Q: What does r²SCAN+SOC give for LaYBi2 (R-3m) (+1% biaxial strain in the (10-10) plane, other dimensions held)?
A: The density of states within about 0.2 eV of the Fermi level is 0.150 states/eV per atom, the mean Fermi velocity is 5.949 10⁵ m/s, the energy relative to the unstrained cell is 2.656 meV/atom and the mean in-plane stress, positive in tension is 1.225 GPa.

Task: estimate the optB86b-vdW result for Y4Ge2N (I4/mmm).
Answer: volume 22.5 Å³ per atom